Computed values

Compound	Symmetry	System	Method	Remark	a$_{iso}$(¹¹B) [MHz]	¹¹B anisotropic hyperfine constant b (A∥ = a + 2b) [MHz]
BN	F-43m	vanadium (V, which isn't a vacancy) on B's site, charge 0, spin 1, about Td symmetry, nucleus: B with 4 N at 1.55 to 1.57 Å, 4.44 Å from the atom with the most spin, mean of 12 alike	r2SCAN on HSE06 geometries	in a test radical the isotropic part was over 25% off the all-electron value	0.16	0.27